Calculated properties

With HSE06 on r²SCAN geometries, we obtain for an In atom (bonded to 6 O; 3.63 Å from the defect) at an O vacancy (charge +2; the missing O was bonded to 2 In and 1 Zn; nearest metals Zn at 2.1 Å, In at 2.5 Å, In at 2.5 Å, Zn at 2.6 Å and In at 3.4 Å) in indium zinc oxide (amorphous, 5 In per 1 Zn) (remark: such values missed their lab check, which had only other elements; a learned potential made the glass; the sign means little, as η is near 1) a ¹¹⁵In nuclear quadrupole coupling constant (C_Q) of -139 MHz. Calculations on an In atom (bonded to 5 O at 2.05 to 2.19 Å) in indium zinc oxide (amorphous, 2 In per 1 Zn) (melt-quench model no. 7, without defects) with DFT-r2SCAN (remark: such values missed their lab check, which had only other elements; a learned potential made the glass; the sign means little, as η is near 1) yield a ¹¹⁵In nuclear quadrupole coupling constant (C_Q) of 196 MHz and a quadrupolar asymmetry parameter ηQ of 0.96.